compound & space group & theory & result & experiment \\
\hline
demicheleite-(I) (BiSI) & - & r²SCAN+rVV10 & ρ 6.60 g/cc; decomposition energy (negative if stable) -21 meV per atom; cohesion energy 2.86 eV per atom & density = 6.75 g/cm³ (paraelectric phase I, X-ray density) \\
ReOsIr & Pnma & r2SCAN & ρ 22.14 g/cc; decomposition energy (negative if stable) 19 meV per atom; cohesion energy 7.79 eV per atom; DOS(EF) 0.54 per eV per atom & - \\
BaAs₃ & C2/m & PBE & net spin moment 0.0 Bohr magnetons per atom & - \\
WTiBa₂O₆ & Fm3̄m & r2SCAN & mean atomic volume 13 Å3/atom & - \\